Simulation summary

Within PBEsol on HSE06 geometries, Mg on the Si site paired with a C monovacancy (MgSi–VC) in 4H-SiC (4H polytype, charge +1, spin 1/2, on the hexagonal site of Si and the quasi-cubic site of C, about C1 symmetry, nucleus: C with 3 Si at 1.82 to 1.84 Å and 1 Mg at 2.09 Å, 3.39 Å from the atom with the most spin) is found to have a ¹³C isotropic hyperfine parameter a_iso of 7.29 MHz, a ¹³C anisotropic hyperfine parameter b (A∥ = a + 2b) of 6.97 MHz and a net unpaired spin inside the atomic Voronoi polyhedron of 0.071 electrons.